1. Sc₂SBr₂ in R3̄m, No. 166: r2SCAN+rVV10 magnetization M 0.00 μ_B/atom
2. C15 Rh₂Sr: r2SCAN meta-GGA magnetization M 0.17 μ_B/atom
3. Ca₃SiO₅ in I4/mcm, No. 140: r2SCAN meta-GGA magnetization M 0.00 μ_B/atom
4. Ti4SiN3 in P63/mmc: r2SCAN+rVV10 magnetization M 0.00 μ_B/atom
5. Ga₇Li₃ in R3̄m, No. 166: r2SCAN meta-GGA magnetization M 0.00 μ_B/atom
6. Ba2CuO2Cl2 in I4/mmm: r2SCAN+rVV10 magnetization M 0.00 μ_B/atom
7. CrCu3Si8P12 in P1: HSEsol magnetization M 0.00 μ_B/atom
8. Y2S3 in R-3m: r2SCAN+rVV10 magnetization M 0.00 μ_B/atom
9. In₃₁MnO₃₂ in I4mm, No. 107: HSEsol (remark: the magnetic order is undecided) magnetization M 0.06 μ_B/atom
10. aragonite-type NdBO₃: r2SCAN meta-GGA (remark: 4f moments left out) magnetization M 0.00 μ_B/atom
11. Ca₄P₂O in I4/mmm, No. 139: r2SCAN meta-GGA magnetization M 0.00 μ_B/atom
12. TiFe₂Si in Fm3̄m, No. 225: r2SCANh magnetization M 0.00 μ_B/atom